Computed values

Within r2SCAN+U, the (011) surface of Ca7NdAl4Ta4O24 (P1) is found to have a surface energy σ of 1.38 J m⁻².